{"formula": "InY2N3", "sg": "#164", "case": "on the lattice of Sc2InN3", "xc": "GGA-PBEsol", "elastic stiffness constant C33 [GPa]": 481.9, "elastic stiffness constant C44 [GPa]": 166.4, "VRH Poisson's ratio": 0.301, "polycrystalline longitudinal sound velocity [km/s]": 8.220, "polycrystalline shear wave velocity [km/s]": 4.385, "elastic-constant Debye temperature TD [K]": 644.1}
{"formula": "ordered InTe0.5Se0.5", "sg": "#160", "xc": "PET-OMat-S+D3(BJ) (machine-learned potential)", "volume per atom [Å³ per atom]": 32.1}
{"formula": "ZrHfY2O7", "sg": "#8", "xc": "MACE-MPA-0 (machine-learned potential)", "formation enthalpy [eV atom⁻¹]": -3.62}
{"formula": "TaRu3", "sg": "R-3m", "xc": "GGA-PBE", "formation enthalpy [eV atom⁻¹]": -0.18}